crystal & method & remark & ΔE for moving the solute from its most stable bulk Mo site to the segregation site (negative = downhill) [eV] \\
\hline
hydrogen diffusion along the [$\bar{1}$11]-tilt Σ13 (431) symmetric grain boundary in bcc Mo & r2SCAN meta-GGA & this method missed its lab check & -0.78 \\